Task: estimate the BEEF-vdW result for PdNiGe (No. 129).
Answer: average volume per atom 14.1 Å³ per atom

Q: What does r²SCAN give for Pt2CuGa (No. 65)?
A: The formation enthalpy is -0.48 eV/atom.

Task: estimate the GGA-PBEsol result for Ba2CuO3 (No. 71) (-1% uniaxial strain along [001]).
Answer: average volume per atom 16.5 Å³ per atom

Task: estimate the GGA-PBEsol result for TiRuRh2 (P4/mmm) (on the lattice of TiRuNi2).
Answer: in-plane ρλ product 5.132 10⁻¹⁶ Ω m² and product of resistivity and electron mean free path along the c direction 4.775 10⁻¹⁶ Ω m²

Task: estimate the rVV10 result for CaPb3Te2Br4 (No. 6).
Answer: me* 0.40 m_0

Q: What does mBEEF give for Ba2CaRuO6 (No. 87) (remark: not the ground state)?
A: The formation enthalpy is -2.45 eV/atom.

Task: estimate the r2SCAN+D3(BJ) result for Sr2CdH6 (No. 225).
Answer: average volume per atom 12.8 Å³ per atom

Task: estimate the PBEsol+SOC result for orthorhombic VIr (remark: doubtful: the average over energy may be far from the value at the Fermi level itself, and can even change the other way).
Answer: density of states N(E) averaged over approximately EF ± 0.2 eV 0.682 states/eV per atom

Q: What does TASK give for TiIrCdAl (No. 216)?
A: The me* is 1.35 m_0.

Task: estimate the rVV10 result for As2Te5 (No. 12).
Answer: density of states N(E) averaged over approximately EF ± 0.2 eV 0.141 states/eV per atom, shear modulus (VRH average) 13.29 GPa, E_VRH 34.39 GPa and Poisson's ratio (Hill) 0.294

Task: estimate the PET-OMat-S (machine-learned potential) result for LaNiZnSi (No. 160).
Answer: bulk elastic modulus 81 GPa

Task: estimate the r²SCAN result for SrAgP (P-6m2).
Answer: mass per unit volume 5.306 g cm⁻³, average nearest-neighbor distance 2.783 angstrom, cell length a 4.362 angstrom, c 4.302 angstrom and mean distance between the silver site and the 3 closest atoms 2.518 angstrom